{"formula": "ordered Mg0.125Cd0.5Zn0.375O", "sg": "P3m1, trigonal", "xc": "HISS", "calculated maximum gap around the Fermi energy [eV]": 1.635, "calculated energy separation between the highest filled and lowest empty states [eV]": 1.635}
{"formula": "NbSn (001)", "sg": "Cmcm, orthorhombic", "case": "4.4-Å-thick slab", "xc": "MS-PBEl", "remark": "doubtful: it includes the strain energy of another functional's geometry", "specific surface energy [J m⁻²]": 1.66}
{"formula": "ordered Sn0.5Ge0.4375Si0.0625", "sg": "P1, triclinic", "xc": "DFT (r2SCAN)", "remark": "doubtful", "N(E) within ~0.4 eV of EF [states/eV per atom]": 0.097}
{"formula": "Ruddlesden-Popper Sr3Fe2O6", "sg": "I4/mmm", "xc": "SevenNet-0 (machine-learned potential)", "remark": "not the ground state", "atomic volume [A^3/atom]": 14.4}
{"formula": "RuPdGeSi", "sg": "Pmn2_1, orthorhombic", "case": "substitutional Pb impurity at the Si site (Pb_Si), site fraction 1/8", "xc": "PET-MAD-S 1.6 (machine-learned potential)", "substitution energy E_sub [eV]": 2.17}
{"formula": "PbSnTe2 (11-20)", "sg": "R-3m, rhombohedral", "case": "4.5-Å-thick slab", "xc": "hybrid DFT (HSE06)", "calculated electronic band gap [eV]": 1.45}
{"formula": "PtTeSe4", "sg": "C2/m, monoclinic", "case": "2D sheet, layer count 2", "xc": "rVV10", "cleavage energy Ecl [J m⁻²]": 0.48}
{"formula": "CuMoO4-III", "sg": "P-1", "case": "Re substituting for Cu, 1 in 4", "xc": "mBEEF", "remark": "not the ground state; doubtful: it includes the strain energy of another functional's geometry", "substitution energy E_sub [eV]": 0.34}
{"formula": "Y4TaN5", "sg": "I4, tetragonal", "case": "substitutional As impurity at the N site (As_N) (6-fold site), site fraction 1/20", "xc": "DFT (r2SCAN)", "substitution energy E_sub [eV]": 3.27}
{"formula": "Lu2GeSiO7", "sg": "Cm", "case": "neutral H interstitial, 33-atom cell", "xc": "hybrid DFT (HSE06)", "maximum change in position of a host atom [Å]": 0.458}
{"formula": "ordered GaP0.75Sb0.25 (010)", "sg": "Cm, monoclinic", "case": "7.9-Å-thick slab", "xc": "DFT (PBEsol)", "electron affinity (EA) [eV]": 4.15}
{"formula": "Cd4FeOSe4", "sg": "I-4, tetragonal", "xc": "DFT (r2SCAN)", "atomic volume [A^3/atom]": 24.7}